intermetallic YVCo3 (space group P-6m2) was studied in r²SCAN, where its mean atomic volume equals 14.2 A^3/atom.